At the AM05 level, hcp dysprosium (remark: 4f moments left out) shows a spin moment at the Dy site of 0.00 Bohr magnetons. Measurements on it find an ordered moment of 9.5 μB (for Dy, same in ferromagnetic and helical states, neutron diffraction).